crystal; space group; case; method; remark; formation energy relative to the most stable Cr site in the extreme Co-rich limit, where a native defect has zero formation energy [eV]; formation energy relative to the most stable Cr site in the extreme Si-rich limit, where a native defect has zero formation energy [eV]; relative formation energy of Cr (most stable site = 0) at chemical potentials midway between the two limits [eV]
CoSi2; Fm-3m, no. 225; Cr_Si defect; GGA-PBEsol; not checked against measurements; 1.04; 1.47; 1.25